MoReSn2Se8 (space group P3m1) | GGA-PBE | density of states within about 0.4 eV of the Fermi level: 0.408 states/eV per atom
W2Mo2Se3Te5 (space group Pm), -0.75% biaxial strain in the (001) plane | PBE+D3(BJ) | density of states within about 0.4 eV of the Fermi level: 0.301 states/eV per atom | energy relative to the unstrained cell: 1.507 meV/atom | mean in-plane stress, positive in tension: -1.391 GPa
TaNbP2 (space group P-6) | LAK | density of states within about 0.4 eV of the Fermi level: 0.366 states/eV per atom
SnSi3 (space group P3m1), at 6 GPa | r²SCAN+rVV10 | density of states within about 0.4 eV of the Fermi level: 0.144 states/eV per atom
TiTaNbC3 (space group P-3m1), at 2 GPa | GGA-PBEsol | density of states within about 0.4 eV of the Fermi level: 0.313 states/eV per atom
WMo2VS8 (space group Pmm2), biaxially strained by -2.25% in the (100) plane | rVV10 | density of states within about 0.4 eV of the Fermi level: 0.244 states/eV per atom
B2NAs (space group Pm) | DFT-LDA | density of states within about 0.4 eV of the Fermi level: 0.136 states/eV per atom
Ag5Pb2O6 (space group P-31m), +6.75% shear, axes [0001] and [11-20] | GGA-PBEsol | density of states within about 0.4 eV of the Fermi level: 0.110 states/eV per atom | energy relative to the unstrained cell: 1.904 meV/atom | shear stress: 0.628 GPa
NbSiC2 (space group P3m1), 38% unlike-species pairs, P3m1 ordering | GGA-PBE | density of states within about 0.4 eV of the Fermi level: 0.373 states/eV per atom | energy relative to the P63mc order: -50.23 meV/atom
rhombohedral elemental antimony (space group R-3m), initially R-3m | PBE+D3(BJ) (remark: doubtful) | density of states within about 0.4 eV of the Fermi level: 0.205 states/eV per atom | energy relative to the Pm-3m structure: -10.24 meV/atom
Hg4Cr2As3I3 (space group Pm) | DFT-LDA | density of states within about 0.4 eV of the Fermi level: 0.242 states/eV per atom | spin polarisation near the Fermi level: 71.09 % | largest spin moment on one atom: 4.253 μB
TiHf2NbO8 (space group Cmmm), +2.4% biaxial strain in the (001) plane | WC (remark: doubtful) | density of states within about 0.4 eV of the Fermi level: 0.298 states/eV per atom | spin polarisation near the Fermi level: 48.64 %
PbSi2S (space group Cm), at 1.5 GPa | rev-vdW-DF2 | density of states within about 0.4 eV of the Fermi level: 0.297 states/eV per atom
HfTiGe2 (space group Pmmn) | SCAN | density of states within about 0.4 eV of the Fermi level: 0.425 states/eV per atom
RuIr2NbO8 (space group Imm2) | DFT-LDA | density of states within about 0.4 eV of the Fermi level: 0.401 states/eV per atom
Sn3ZrSe6Te2 (space group Pm) | DFT-LDA | density of states within about 0.4 eV of the Fermi level: 0.331 states/eV per atom
TiNb5N6 (space group P-6m2) | GGA-PBEsol | density of states within about 0.4 eV of the Fermi level: 0.279 states/eV per atom
TaNbCN (space group P-6) | LDA (VWN) | density of states within about 0.4 eV of the Fermi level: 0.416 states/eV per atom
RuCo2NiSi8 (space group R3m), at 2.5 GPa | r2SCAN meta-GGA | density of states within about 0.4 eV of the Fermi level: 0.286 states/eV per atom
Re2MoO9 (space group P4/mmm), biaxially strained by +1.2% in the (001) plane | GGA-PBE (remark: doubtful) | density of states within about 0.4 eV of the Fermi level: 0.180 states/eV per atom | energy relative to the unstrained cell: 7.068 meV/atom
Ti3ZrNb2N6 (space group P3m1), at 12 GPa | WC | density of states within about 0.4 eV of the Fermi level: 0.408 states/eV per atom
Li13Al5 (space group P-3m1) | r2SCAN meta-GGA | density of states within about 0.4 eV of the Fermi level: 0.342 states/eV per atom
Ti2GeSi3 (space group Aem2), on the lattice of W2GeSi3 | r2SCAN meta-GGA | density of states within about 0.4 eV of the Fermi level: 0.707 states/eV per atom
TaW2HfS8 (space group P-6m2) | GGA-PBE | density of states within about 0.4 eV of the Fermi level: 0.267 states/eV per atom